Simulation summary

Q: What does DFT (r2SCAN) give for surface V_Si on PdSi(100) (MnP prototype, Si termination) (ideal cut) (remark: this method missed its lab check on pure metals' adatoms; another, rearranged cut of this plane is lower; this ideal face wouldn't be stable in equilibrium)?
A: The E_m∥, migration barrier in the [010] direction is 0.56 eV and the hopping barrier along [010] measured from the deepest metastable state on the hop path is 0.43 eV.

Q: What does ωB97M(2)//PBE0-D3(BJ) give for the gas-phase reaction Sn(nBu)Cl3 → SnHCl3 + C4H8 (C4H8: 1-butene) (remark: not checked against measurements)?
A: The enthalpy change of the reaction at 298 K is 131.3 kJ mol⁻¹.

Task: estimate the LAK on r²SCAN geometries result for an O atom (bonded to 4 In; 3.09 Å from the defect) at interstitial H (charge -1; as a hydroxyl; nearest metals In at 2.6 Å, In at 2.7 Å, In at 2.8 Å, In at 2.9 Å and In at 2.9 Å) in non-crystalline In2O3 (remark: such values missed their lab check; a learned potential made the glass; it may ionize in a larger cell; metals trap two of the electrons, and in HSE06 such forms are almost never as stable as charge +1; includes a lasting rearrangement of the glass).
Answer: C_Q (e²qQ/h) of ¹⁷O 3.13 MHz

Q: What does DFT (r2SCAN) give for wurtzite-structure AlN with 33.3% of its cation sites occupied by Sc (stress-free, one quasi-random Al32Sc16N48 cell, uniform polarization reversal through the layered hexagonal structure) (remark: the same calculation in r2SCAN+rVV10 missed its lab check; real films switch at far lower fields)?
A: The forward-switching intrinsic E_c, from the steepest gradient of the energy–polarization path is 13.5 MV/cm and the ideal coercive field from the steepest point of the switching energy profile, backward is 13.5 MV/cm.

Task: estimate the DFT (r2SCAN) result for Ni diffusing by the vacancy mechanism in TiC (titanium monocarbide) in Fm-3m (on C's site, paired with a vacancy of C) (remark: this method missed its lab check).
Answer: E_a for diffusion at constant c_v 2.15 eV

Task: estimate the HSE06 (relaxed in HSE06) result for F on O's site in amorphous In-Ga-Zn oxide (In:Ga:Zn = 5:1:6) (at an O site originally bonded to Ga at 1.90 Å, Zn at 1.97 Å, In at 2.11 Å, Zn at 2.12 Å, Fermi level at the conduction band minimum, against ½F2 and ½O2) (remark: a learned potential made the glass; not checked against measurements; one site in one model; includes a lasting rearrangement of the glass).
Answer: formation energy in charge state -1 1.11 eV

Q: What does r²SCAN+rVV10 give for a perovskite cell of 8 SrTiO3 units with 4 of its strontium atoms replaced by calcium (one quasi-random cell, (001) film clamped to the lattice of SrMoO3, space group Pm, pseudocubic axes a ≤ b) (remark: this method missed its lab check; the perovskite cell's tilts and polarity may come from its cation order; for one orientation of the dopants; the cell is polar, so this may be a frozen ferroelectric's response; r2SCAN+rVV10 missed a lab check of how strain shifts anatase's soft mode; omits the quantum motion that keeps real SrTiO3 non-polar)?
A: The soft TO mode frequency for E ∥ a is 170 1/cm, the b-axis soft-mode frequency is 71 1/cm, the soft-mode frequency along the c axis is 108 1/cm, the Δε_soft/ε_ion along a is 0.11, the Δε_soft/ε_ion along b is 0.44 and the c-axis soft-mode contribution normalized to the c-axis ionic dielectric constant is 0.17.

Q: What does r²SCAN+rVV10 give for an inhibitor layer of FC6H4NH2 (bound by FC6H4NH2 → C6H5NF* + ½ H2) on clean Mo(110) (1.54 nm² cell) (remark: this method missed its lab check on layers' densities and losses; the full layer is bonded otherwise than a lone molecule)?
A: The ΔE_rxn per added molecule, 2 → 2.6 nm⁻² is -1.94 eV and the ΔE_rxn per added molecule, 2.6 → 3.3 nm⁻² is -0.21 eV.

Task: estimate the HISS result for nitrogen vacancy near the Al2O3/GaN(0001) interface (4.1 Å into the GaN from interface 1, the Ga face, (0001), of GaN against Al2O3, at a site bonded to 4 Ga, Fermi level at the VBM of GaN, against N2 molecules) (remark: one site in one model; not checked against measurements).
Answer: defect formation energy in charge state +3 -0.62 eV, defect formation energy in charge state +2 0.30 eV, defect formation energy in charge state +1 1.17 eV, defect formation energy in charge state 0 4.66 eV and defect formation energy in charge state -1 8.20 eV

Task: estimate the r²SCAN-D4//ωB97X-D3(BJ) result for O atom loss from gaseous POF3 to form PF3 (remark: not checked against measurements).
Answer: bond strength (BDE, 0 K) 5.68 eV

Q: What does DFT (r2SCAN) give for substitutional N at the O site in a-InGaZnO with In:Ga:Zn = 2:1:2 (charge +1, as N bonded to an O, with O bonded to Zn at 2.19 Å, In at 2.24 Å, and N bonded to Ga at 1.92 Å, In at 2.13 Å, In at 2.21 Å) (remark: a learned potential made the glass)?
A: The oxygen–nitrogen bond length is 1.520 Å, the harmonic frequency of the defect's highest localized mode with the host clamped is 752 1/cm, the net charge on that O (Bader partitioning) is -0.86 e and the net charge on that N (Bader partitioning) is -0.89 e.

Q: What does HSE06 (relaxed in HSE06) give for interstitial Cl in non-crystalline Ga-Zn oxide of metal ratio Ga:Zn = 2:1 (at a site where it rests at charge -1 as a chloride ion, with Cl bonded to Zn at 2.32 Å, Zn at 2.73 Å, Fermi level at the conduction band minimum, against ½Cl2) (remark: a learned potential made the glass; not checked against measurements; one site in one model)?
A: The formation energy in charge state -1 is -1.51 eV.